Calculated properties

Calculations on CuHg2InTe4 (Cm, #8) ((010) plane strained biaxially by +3.6%, remaining dimensions unchanged) with MACE-MPA-0 (machine-learned potential) (remark: without LO-TO splitting) yield a maximum zone-center phonon frequency (no LO-TO splitting) of 139 1/cm.
With PBEsol, we obtain for NaCuAl2Se4 (I-4) (remark: without LO-TO splitting) a maximum zone-center phonon frequency (no LO-TO splitting) of 361 1/cm.
Calculations on TeS2 (R-3m) (-3% biaxial strain in the (0001) plane) with r2SCAN+D3(BJ) (remark: without LO-TO splitting) yield a maximum zone-center phonon frequency (no LO-TO splitting) of 324 1/cm.
Calculations on Rb2CdF2Br2 (I4/mmm, #139) with BEEF-vdW (remark: without LO-TO splitting) yield a maximum zone-center phonon frequency (no LO-TO splitting) of 225 1/cm.
With SevenNet-0 (machine-learned potential), we obtain for Ti3SiGe4 (Amm2, #38) (with the lattice vectors of Sn3SiGe4) (remark: without LO-TO splitting) a maximum zone-center phonon frequency (no LO-TO splitting) of 350 1/cm.
Calculations on AlSc2In (Pmmm, #47) (with the lattice vectors of MgSc2In) with HSE12s (remark: without LO-TO splitting) yield a maximum zone-center phonon frequency (no LO-TO splitting) of 233 1/cm.
Calculations on Cd2HgSTe2 (Imm2, #44) with r²SCAN (remark: without LO-TO splitting) yield a maximum zone-center phonon frequency (no LO-TO splitting) of 233 1/cm.
With PET-MAD-S 1.6 (machine-learned potential), we obtain for Ag4Si (Im-3m, #229) (remark: without LO-TO splitting) a maximum zone-center phonon frequency (no LO-TO splitting) of 325 1/cm.
Calculations on lead tetragermanate (PbGe4O9) (C2, #5) with MACE-MPA-0 (machine-learned potential) (remark: without LO-TO splitting) yield a maximum zone-center phonon frequency (no LO-TO splitting) of 836 1/cm.
With PBEsol, we obtain for Hg4Ag3 (I4/mmm, #139) (remark: without LO-TO splitting) a maximum zone-center phonon frequency (no LO-TO splitting) of 144 1/cm.
Calculations on TiIrP (F-43m, #216) (at 2 GPa) with PBEsol (remark: without LO-TO splitting) yield a maximum zone-center phonon frequency (no LO-TO splitting) of 295 1/cm.
With PBEsol, we obtain for Ta3Rh (Pm-3n, #223) (remark: without LO-TO splitting) a maximum zone-center phonon frequency (no LO-TO splitting) of 276 1/cm.
Calculations on P2SSe2 (C2/m, #12) with rVV10 (remark: without LO-TO splitting) yield a maximum zone-center phonon frequency (no LO-TO splitting) of 437 1/cm.
With optB88-vdW, we obtain for LaHCl2 (P63/mmc, #194) (remark: without LO-TO splitting) a maximum zone-center phonon frequency (no LO-TO splitting) of 1085 1/cm.
Calculations on Cs2SeI4 (I4/mmm, #139) with HSE06 (remark: without LO-TO splitting) yield a maximum zone-center phonon frequency (no LO-TO splitting) of 138 1/cm.
Calculations on Pt2Ag3 (R-3m) with PBEsol (remark: without LO-TO splitting) yield a maximum zone-center phonon frequency (no LO-TO splitting) of 184 1/cm.
With HSE06, we obtain for Pb4CdSTe4 (R-3m, #166) (remark: without LO-TO splitting) a maximum zone-center phonon frequency (no LO-TO splitting) of 190 1/cm.
With r²SCAN, we obtain for NaLuRuH6 (F-43m) (+4.5% shear strain between [110] and [001]) (remark: without LO-TO splitting) a maximum zone-center phonon frequency (no LO-TO splitting) of 1918 1/cm.
With PBEsol, we obtain for ReMn2Ga (Fm-3m, #225) (remark: without LO-TO splitting) a maximum zone-center phonon frequency (no LO-TO splitting) of 314 1/cm.
With PET-OMAD-S (machine-learned potential), we obtain for BaSrCu2Zn2 (P-3m1, #164) (remark: without LO-TO splitting) a maximum zone-center phonon frequency (no LO-TO splitting) of 178 1/cm.
With PBEsol, we obtain for Co5Al4Ge (P4/mmm, #123) (+0.5% strain applied along the [001] axis) (remark: without LO-TO splitting) a maximum zone-center phonon frequency (no LO-TO splitting) of 403 1/cm.
Calculations on Ba2LaTaO6 (R-3, #148) with PBEsol (remark: without LO-TO splitting) yield a maximum zone-center phonon frequency (no LO-TO splitting) of 773 1/cm.
With PBEsol, we obtain for molybdenum dinitride (MoN2) (P-6m2, #187) (at 5 GPa) (remark: without LO-TO splitting) a maximum zone-center phonon frequency (no LO-TO splitting) of 1128 1/cm.
With PET-OMat-S (machine-learned potential), we obtain for Rb2AcBiS4 (P2/m, #10) (at 4 GPa) (remark: without LO-TO splitting) a maximum zone-center phonon frequency (no LO-TO splitting) of 268 1/cm.